{"formula": "pristine MgO (100) facet", "case": "N atom (bonded to 2 C and Si, and to Mg of the surface; one of 2 alike) of intact adsorbed SiH2(NEt2)2, areal coverage of 0.57 per square nanometer", "xc": "r2SCAN ΔSCF on r2SCAN+rVV10 geometries", "remark": "its lab check passed, but had no case like this", "N 1s binding energy (referenced to the vacuum level of the adsorbate-free surface, calibrated to one measured line) [eV]": 402.68}
{"formula": "CdTe (cadmium(II) telluride)", "case": "Ge substituting for Cd, total spin moment of 1 μB in the +1 charge state and 0 μB in the 0 charge state", "xc": "DD-r2SCAN", "remark": "such values missed their lab check", "ΔE_rel at q = +1, initial geometry q = 0 [eV]": 0.28, "Huang–Rhys factor on the q = +1 potential energy surface, starting from the q = 0 structure": 22, "effective mode energy in charge state +1, one-dimensional +1/0 configuration coordinate [meV]": 12, "ΔE_rel at q = 0, initial geometry q = +1 [eV]": 0.31, "Huang–Rhys factor on the q = 0 potential energy surface, starting from the q = +1 structure": 24, "effective mode energy in charge state 0, one-dimensional +1/0 configuration coordinate [meV]": 12}
{"formula": "antiferrodistortive strontium titanium oxide", "case": "Tc substituting for Ti, charge -1, spin 1, about C2h symmetry, nucleus: O with 2 Ti at 1.92 to 1.98 Å and 3 Sr at 2.74 to 2.78 Å, 4.39 Å from the atom with the most spin, mean of 4 alike", "xc": "r2SCAN on HSE06 geometries", "remark": "some of the distortion may be the host's own; in a test radical the isotropic part was over 25% off the all-electron value", "¹⁷O isotropic hyperfine coupling constant [MHz]": -0.64, "uniaxial hyperfine constant b of the oxygen-17 nucleus (A∥ = a + 2b) [MHz]": -0.37}
{"formula": "GaN (gallium mononitride)", "case": "Cr substituting for Ga, charge -1, spin 2, about C3v symmetry, nucleus: N with 3 Ga at 1.92 Å and 1 Cr at 2.02 Å, 2.02 Å from the atom with the most spin", "xc": "hybrid DFT (HSE06)", "¹⁴N HFC principal value A_ii (lowest in magnitude) [MHz]": -2.78, "nitrogen-14 hyperfine interaction tensor eigenvalue with the middle absolute value [MHz]": -2.78, "¹⁴N HFC tensor principal value of greatest magnitude [MHz]": -3.73, "core polarisation term of the ¹⁴N isotropic HFCC [MHz]": 0.26}